Calculated properties

We ran r2SCAN+rVV10 on a single boron atom on a perfect, unsupported hexagonal SiO2 double layer (position: landing site) and found that its perpendicular distance to the sheet mid-plane is 2.60 Å, its net Bader charge of boron is -0.01 e, its magnetic moment in the PAW sphere of B is 0.38 μB, its shortest distance between the guest B and the O atoms of the sheet is 2.69 Å, its shortest distance between the guest B and the Si atoms of the sheet is 3.20 Å and its largest sheet-atom displacement is 0.04 Å. We ran r2SCAN+rVV10 on the etch step (*O)2SiF2 + HF(g) + H2O(g) → (*O)SiF3 + *OH + H2O(g) (HF breaking the Si-O back bond, with H2O as the proton's relay) on a-SiO2 with 4.1 OH/nm² (bonded neighbors of one Si in the initial state: F (1.58 Å), F (1.58 Å), O (1.59 Å), O (1.61 Å), lateral cell area 1.45 nm²) (remark: one patch of a glass that a learned potential made; one site of one small amorphous model; the reference surface relaxed to a lower form; the surface is metastable, as it has a lower form) and found that its bond length of the newly formed Si–F bond in the product state is 1.58 Å and its bond length of the newly formed O–H bond in the product state is 0.96 Å.